Computed values

According to RPBE ΔSCF on r²SCAN+rVV10 geometries, a surface Ir atom (bonded to 9 Ir, and to C of the adsorbate; 0.1 Å above the adsorbate-free surface's top heavy atom) beside the adsorbed product of the step NMe2* → NMe* + CH3* (earlier: NMe2 is adsorbed alone) on adsorbate-free Ir(111) (coverage 0.98 × 10¹⁴ cm⁻²) (remark: its lab check passed, but had no case like this; the product may have lower forms) has an EB(Ir 4f7/2) (EF = 0, calibrated to one experimental line) of 60.45 eV and a binding energy offset of the iridium 4f7/2 photoemission peak from the substrate's own peak of -0.36 eV.